First-principles data

At the DFT-HSE06 level, an added Cl atom (bonded to 2 Al at 2.36 to 2.42 Å with an angle of 109°; 0.3 Å into the amorphous Al2O3 from the interface) at an O vacancy with added 2 Cl (charge 0; 0.4 Å into the amorphous InGaZnO4 from the interface) in a stack of a-Al<sub>2</sub>O<sub>3</sub> on a-InGaZnO<sub>4</sub> (remark: one small model of the interface; includes a wider rearrangement of the stack) shows an IAO partial charge on Cl in the ground state of -0.17 e.